Formula	Symmetry	Theory	Remark	Mean electron effective mass [m_e]
AlCr2LaO6	#146	DFT (PBEsol)	not the ground state	1.74